Computed values

Crystal; System; Theory; Remark; ²⁷Al quadrupolar coupling constant [MHz]; net spin within the atom's Voronoi cell [electrons]
alpha-alumina; Mg substitutional on Al next to a Ge substitutional on Al, charge -1, spin 1/2, about C3 symmetry, nucleus: Al with 6 O at 1.85 to 2.00 Å, 3.53 Å from the atom with the most spin, mean of 3 alike; r2SCAN on HSE06 geometries; this charge is never the stable one; -3.57; 0.002